compound & space group & system & functional & remark & result \\
\hline
β-N4Si3 & - & Hf dopant on a Si site complexed with a B dopant on a Si site (Hf_Si–B_Si), charge 0, spin 1/2, about Cs symmetry, nucleus: N with 1 B at 1.59 Å, 1 Si at 1.76 Å and 1 Hf at 2.04 Å, with the most spin & r²SCAN on HSE06 geometries & - & ¹⁴N NQCC 3.94 MHz; spin density integrated over the atom's Voronoi cell 0.646 electrons \\
reaction Rh(cod)(Cp)* → Rh(cyclo[CCHCHCHCH])(cod)* + H* on Rh(211) precovered with 1.1 (Cp) per nm² & - & 1.78 nm² cell, cod: 1,5-cyclooctadiene & rev-vdW-DF2 & - & carbon-hydrogen distance in the activated complex (bond being broken) 1.56 Å; absolute value of the transition-state imaginary frequency, frozen slab 798 cm^-1; net Bader charge of the adsorbate at the transition state -0.44 e; E_ZPE(TS) − E_ZPE(IS) -0.17 eV \\
an intermediate of the gas-phase ligand exchange TaH(CH3)2Cl2 + BH3 → TaH2(CH3)Cl2 + BH2CH3 & - & singlet, with both the old and the new bonds & ωB97X-D3(BJ) & - & entropy with respect to the infinitely separated reactants (298 K, 1 bar) -176.3 J/(mol K); r(Ta–B) for the extra bond linking the two reactants 2.25 Å; Mayer bond order (MBO) of the additional Ta–B bond linking the reactants 0.58; r(Ta–H) for the extra bond linking the two reactants 2.00 Å; Mayer bond order (MBO) of the additional Ta–H bond linking the reactants 0.33; Hirshfeld charge of the first reactant fragment 0.10 e \\
gas-phase protolysis Hf(N(CH3)2)4 + (CH3)3CNH2 → Hf((CH3)3CNH)(N(CH3)2)3 + HN(CH3)2 & - & - & PBE0-D3(BJ)//ωB97X-D3(BJ) & the same calculation in ωB97M-V missed its lab check on activation energies; the saddle lies below the separated products & singlet TS enthalpy relative to isolated reactants (T = 298 K) -2.6 kJ/mol \\
polar orthorhombic (Pca21) Hf0.5Zr0.5O2 with Ge on 3.12% of the cation sites and Ce on 3.12% of the cation sites & - & stress-free, one quasi-random Hf15Zr15GeCeO64 cell, uniform polarization reversal with the polar and spacer layers swapping roles & DFT (LDA) & not checked against measurements & energy difference between the reversed and initial states at fixed dopant positions 2.4 meV per formula unit; ferroelectric polarization P_s along c, half of the total reversal 2P_s 51.8 μC/cm² \\
amorphous oxide with a metal composition of In:Ga:Zn = 2:3:1 & - & In atom (bonded to 6 O; 3.64 Å from the defect) at an O vacancy with one H 3.9 Å away (charge -1; as H on metal; the missing O was bonded to 1 In, 2 Ga and 1 Zn; the metals nearest to the vacant site are Zn at 1.5 Å, Ga at 1.8 Å, Ga at 2.1 Å, Zn at 2.6 Å and In at 3.6 Å) & DFT (r2SCAN) & such values missed their lab check, which had only other elements; a learned potential made the glass; metals trap two of the electrons, and in HSE06 such forms are almost never as stable as charge +1 & ¹¹⁵In nuclear quadrupole coupling constant (C_Q) -164 MHz; electric-field-gradient (EFG) asymmetry η 0.73 \\
amorphous oxide with a metal composition of In:Ga:Zn = 3:1:1 & - & O atom (of a hydroxyl; neighbours Ga at 1.93 Å (which has 5 O), Ga at 2.11 Å (6 O), In at 2.62 Å (6 O); H at 0.982 Å; 0.98 Å from the defect) at interstitial H (charge +1; as a hydroxyl; nearest metals Ga at 2.4 Å, In at 2.6 Å, Ga at 2.6 Å, In at 2.9 Å and In at 2.9 Å) & DFT (r2SCAN) & such values missed their lab check; a learned potential made the glass & ¹⁷O quadrupolar coupling constant C_Q -4.55 MHz; electric-field-gradient (EFG) asymmetry η 0.88 \\
a 6-atom Pd cluster on bare rutile TiO2(110) & - & lowest heaped or upright form & r²SCAN+rVV10 & depends on the slab's thickness & minimum Pd–Pd distance within the cluster 2.48 Å; distance to the nearest surface O atom 2.02 Å; overall charge state of the cluster from Bader charge analysis 0.61 e; net spin magnetization of the cluster by Hirshfeld partitioning 0.0 μ_B; cluster adhesion energy referenced to the unrelaxed gas-phase cluster in its supported shape (positive means bound) 6.26 eV \\
a-In-Zn-O (cation ratio In:Zn = 5:1) & - & O atom (bonded to 2 In and 1 Zn; 2.92 Å from the defect) at an O vacancy holding two H (charge 0; as two H on metals; the missing O was bonded to 2 In and 1 Zn; nearest metals Zn at 1.9 Å, In at 2.2 Å, In at 2.4 Å, Zn at 3.2 Å and In at 3.4 Å) & DFT (r2SCAN) & not checked against measurements; a learned potential made the glass; the structure isn't a minimum in HSE06; with the core hole its sign may differ & O 1s binding energy shift in the initial-state approximation, relative to the O mean in the pristine film -0.24 eV; initial-state O 1s core-level shift (CLS) from the same atom's binding energy in the pristine structure -0.05 eV \\
bare AlN(10-10) & - & surface Al atom (bonded to 3 N, and to C of the adsorbate; 0.2 Å above the adsorbate-free surface's top heavy atom) beside reacted GaEt3 (split into C4H10Ga (on Al and N) and C2H5 (on Al)), coverage 1.08 per nm² & r²SCAN on r²SCAN+rVV10 geometries & other products may be lower & ground-state Bader charge of Al 2.37 e; net Bader charge of the core-ionized aluminum atom, core-hole charge included 2.56 e \\
an In vacancy near the interface of pseudomorphic In0.5Ga0.5As on InP(001) & - & 8.1 Å into the In0.5Ga0.5As from interface 1, at a site bonded to 4 As & HISS & one site in one model; a metastable level in HSE06; the defect moves or rebonds away from this site; not converged with the cell's size; the same calculation in HSE06 missed its lab check & (+2/+1) charge transition level above the VBM of In0.5Ga0.5As 0.05 eV \\
cubic O3Y2 & - & Zn dopant on an Y site (Zn_Y), on Y bonded to 6 O at 2.28 Å on average, magnetization 3 μB per cell at charge +2 and 2 μB per cell at charge +1, not the lowest-energy form at charge +1 & hybrid DFT (HSE06) & the same atoms are lower as another defect; the spin is unsure; from an extrapolated curve; such values missed their lab check & reorganisation energy λ for q = +2, starting at the q = +1 equilibrium geometry 1.11 eV; HR factor, q = +2, starting at the q = +1 geometry 41 \\
α-cristobalite SiO2(101) with 4.9 single silanols per nm² & - & band of the O-H stretch of OH bonded to Hf (one mode per cell) at the reacting site after the step O-HfI3* + H2O → O-HfI2(OH)* + HI (earlier: HfI4 binds at O-H and loses I as HI), 1.6 nm² cell & r²SCAN+rVV10 & such values missed their lab check in r2SCAN+rVV10; the product may have lower forms & harmonic vibrational wavenumber ν̃ 3806 cm^-1; anharmonic wavenumber ν̃_anh (Morse approximation) 3621 cm^-1; harmonic frequency ω of the deuterated analog (D for H) 2770 cm^-1 \\
ordered Hf0.5Zr0.5O2 & Pc & N dopant on an O site (N_O), on the O sublattice with 2 Hf and 1 Zr neighbours, average bond length 2.11 Å, total magnetization 1 μB for q = +2 and 0 μB for q = +1, in a metastable structure at q = +2 & DD-r²SCAN & the host also self-traps holes; such values missed their lab check & E_em for hole capture at q = +1 (vertical, if radiative) 0.60 eV; vertical optical ionization energy, hole to the valence band, initial charge state +2 3.44 eV \\
α-Al2O3 & - & Y dopant on an Al site complexed with a Cl dopant on an O site (Y_Al–Cl_O), charge +1, atom: Y with 9 O at 2.02 to 3.00 Å and 1 Cl at 2.54 Å, part of the defect & DFT (r2SCAN) & - & ground-state Bader charge of Y 2.14 e \\
C on Ga's site with added H near the interface of Si3N4 on the polar faces of GaN & - & d = 0.5 Å into GaN, interface 1: Ga-polar GaN(0001)/Si3N4 & DFT (r2SCAN) & one site in one model; includes a wider rearrangement of the stack; not checked against measurements & ΔE_b (positive if bound) with respect to H_i 4.9 Å deep in the GaN, E_F = E_CBM(GaN) 2.67 eV \\